Simulation summary

Q: What does DFT (r2SCAN) give for iridium monosilicide (Pnma) (MnP prototype, b < a < c setting, pure shear stress on (001) along [010], other strains free to relax)?
A: The d(Ir–Si) of the most stretched bond at shear strain γ = 0% is 2.554 Å, the d(Ir–Si) of the most stretched bond at shear strain γ = 1.4% is 2.559 Å, the d(Ir–Si) of the most stretched bond at shear strain γ = 3.5% is 2.566 Å, the d(Ir–Si) of the most stretched bond at shear strain γ = 7% is 2.582 Å, the d(Ir–Si) of the most stretched bond at shear strain γ = 10.5% is 2.611 Å and the d(Ir–Si) of the most stretched bond at shear strain γ = 12.2% is 2.646 Å.